Formula  Symmetry  Case  Method  Remark  Result
otherwise H-terminated 4H-SiC(000-1)  -  reaction SiCl4(g) → SiCl3* + Cl* (dissociative adsorption) at two neighbouring top atoms (bare C and bare C), surface cell area 0.98 nm²  r2SCAN+rVV10  -  R(Si-C) in the transition-state geometry, new bond 3.09 angstrom; R(Cl-C) in the transition-state geometry, new bond 2.44 angstrom; transition-state interatomic distance of the Si–Cl bond broken in the reaction 2.09 angstrom; lower bound on the imaginary frequency of the transition state 319 cm-1
bixbyite In2O3  Ia-3  N on O's site next to a vacancy of In, charge +2, C1 symmetry  HSE06 at r2SCAN's lattice  the defect has a further local mode, which wasn't calculated  average N–O bond length over 2 bonds to the defect N 1.245 angstrom
amorphous phase of In-Ga-Zn-O with 4:2:3 cation stoichiometry  -  O atom (bonded to 2 In and 1 Ga; 2.54 Å from the defect) at an O vacancy holding one H (charge -1; as H on metal; the missing O was bonded to 1 In, 1 Ga and 1 Zn; nearest metals Ga at 1.4 Å, In at 1.8 Å, Zn at 2.2 Å, In at 3.2 Å and Zn at 3.3 Å)  HSE06 on r2SCAN geometries  such values missed their lab check; a learned potential made the glass; it may ionize in a larger cell; metals trap two of the electrons, and in HSE06 such forms are almost never as stable as charge +1  ¹⁷O quadrupolar coupling constant C_Q 6.13 MHz
β-Ga2O3  C2/m, monoclinic  missing Ga atom (v_{Ga}), charge +2, spin 3/2, on the Ga site with 4 O at a mean 1.84 Å, about C1 symmetry, nucleus: Ga with 6 O at 1.90 to 2.11 Å, 1.98 Å from the atom with the most spin  PBEsol on HSE06 geometries  a lower, rearranged state exists; the state is in doubt; the ground state is unsure  ⁶⁹Ga quadrupole coupling constant 15.4 MHz; N↑ − N↓ in the atom's Voronoi cell -0.007 electrons
the reaction CHCO* → CHC* + O* on Rh(111) precovered with 6.0 CH3C per nm²  -  1.01 nm² cell  harmonic transition-state theory on r2SCAN+rVV10//rev-vdW-DF2  the same calculation in rev-vdW-DF2 missed its lab check on clean surfaces' barriers; the slab's lower magnetic state isn't used  log10(k1/s⁻¹), forward step, T = 200 °C -11.9; log10(k1/s⁻¹), forward step, T = 300 °C -7.6; log10(k1/s⁻¹), forward step, T = 400 °C -4.6; log10(k_rev/s⁻¹) at 300 °C, per site at unit coverages -0.8
Cu  Fm-3m  in biaxial tension in (111), equal strains in the plane, free along its normal  r2SCAN meta-GGA  past the first instability in r2SCAN  lowest phonon frequency at 12% biaxial strain (small-supercell wavevectors, translational modes excluded, negative if imaginary) 0.62 THz
polar Pca2₁ phase of ZrO2 with 6.25 cat.% Ce  -  biaxially strained (-3%) (111) film, single Zr30Ce2O64 SQS, coherent polarization reversal, O-crossing path through Pbcm (cation planes traversed)  r2SCAN+rVV10  -  average anion displacement relative to the cations 0.669 angstrom; Z* of an anion averaged over its travel -2.03 e
neutral Al atom interacting with a neutral Rb atom in vacuum  -  lowest electronic state found, classical scattering, repulsive part of the potential, Rb projectile on a stationary Al target, lab-frame energy  scalar-relativistic r2SCAN  not checked against measurements  nuclear stopping cross-section Sn(E) at E = 417 eV 595 eV Å²; nuclear stopping cross-section Sn(E) at E = 1250 eV 965 eV Å²; nuclear stopping cross-section Sn(E) at E = 4168 eV 1540 eV Å²; nuclear stopping cross-section Sn(E) at E = 12503 eV 2120 eV Å²
organosilicate glass (SiCOH) with CH3/Si = 2/3 (Si27C18O45H54 model)  -  reaction Si-O + H2S → Si-SH + H-O of one molecule with one Si-O bond, transition structure for one 1.63 Å bond taken as typical, between an attacked Si with 3 O and 1 C nearest neighbours and a leaving O with 2 Si at 148° to the bond  r2SCAN+rVV10  the glass is a bond-switching model  separation between the Si under attack and the departing O 1.95 angstrom; Si–S distance (attacked atom to the molecule's S) 2.50 angstrom; S–H distance (S from the molecule, H the transferred atom) 1.84 angstrom; internuclear distance r from the migrating H to the leaving-group O 1.05 angstrom
amorphous indium-gallium oxide (1:5 In:Ga)  -  Ga atom (neighbours O at 1.88, 1.90 and 1.92 Å; nearest metal Ga at 3.08 Å; 1.9 Å from the defect) with the most spin in its sphere at an O vacancy holding one H (charge 0; as H on metal; the missing O was bonded to 1 In and 3 Ga; nearest metals Ga at 1.9 Å, Ga at 2.1 Å, In at 2.3 Å, Ga at 2.3 Å and In at 3.5 Å)  HSE06 on r2SCAN geometries  not checked against measurements; a learned potential made the glass; it may ionize in a larger cell; this method's Ga and In couplings were 30 to 70% too small in two measured radicals; the isotropic part lacks core polarization; this form is never the stable one in HSE06  ⁶⁹Ga Fermi-contact hyperfine constant 3326 MHz; smallest-magnitude principal component of the ⁶⁹Ga HFC tensor 3261 MHz; intermediate-magnitude principal value of the ⁶⁹Ga hyperfine tensor 3263 MHz; largest-magnitude principal value of the ⁶⁹Ga hyperfine tensor 3453 MHz
initially bare wurtzite ZnO(10-10) with 3.0 × 10¹⁴ O cm⁻² each replaced by 2 Cl  -  surface unit cell of 1.34 nm²  r2SCAN+rVV10  a rebuilt layer, which a real surface needn't reach  vacuum potential energy step change from the unmodified surface, relative to the deep-slab potential 0.45 eV
non-crystalline Al2O3 carrying 7.2 fluorine atoms per nm² of surface  -  F atom (bonded to 3 Al of the surface) of reacted HF (split into F (on Al) and H (on O)), areal coverage of 0.90 per square nanometer  r2SCAN on r2SCAN+rVV10 geometries  one small patch, and a learned potential made the glass; the surface is metastable, as it has a lower form; other products may be lower  ground-state QTAIM charge of F -0.91 e; atoms-in-molecules (AIM) charge on F with the core vacancy present and its charge counted -0.11 e; Bader electrons gained by the adsorbate upon core-hole creation (overestimates the charge transfer) 0.19
perovskite BaTiO3 with 1 Ba replaced by Ca in a supercell of 8 formula units  -  fully optimized at 0 GPa, space group R3m, pseudocubic axes chosen so that a ≤ b ≤ c  PBEsol on r2SCAN+rVV10 geometries  not checked against measurements; functionals give different space groups  mean Z*aa(Ba) 2.79 e; average Born dynamical charge of Ba along b 2.79 e; mean cc component of the Born effective charge tensor of Ba 2.79 e; mean Z*aa(Ca) 2.61 e; average Born dynamical charge of Ca along b 2.61 e; mean cc component of the Born effective charge tensor of Ca 2.61 e
A-La2O3  -  interstitial H (H_{i}), total spin moment of 0 μB in the +1 charge state and 1 μB in the 0 charge state  HSE06 hybrid DFT  one charge is never the lowest (negative U); from an extrapolated curve; such values missed their lab check  E(q = 0, Req of q = +1) − E(q = 0, Req of q = 0) 0.76 eV; SHR in charge state 0, from the geometry of charge state +1 23
P42/nmc Hf0.5Zr0.5O2 containing 3.12 cation% La, 3.12 cation% Sc and compensating vacancies on 1.56% of O sites  -  σ = 0, single SQS configuration, Hf15Zr15LaScO63  r2SCAN meta-GGA  not checked against measurements; the tetragonal cell is distorted, and is tetragonal only on average  mean optical dielectric constant 4.83
Ni vacancy on Ni/Si-terminated fluorite NiSi2(331)  -  ideal bulk truncation, energetically most favorable termination  DFT (PBEsol)  the same calculation in r2SCAN missed its lab check on pure metals' adatoms; its lowest form is Si vacancy plus Si on Ni's site; which defect holds an off-stoichiometry is unsure; a lower path may exist; this ideal face wouldn't be stable in equilibrium  Ea of diffusion ∥ [-110], formation energy included, stoichiometric crystal at 300 °C 1.63 eV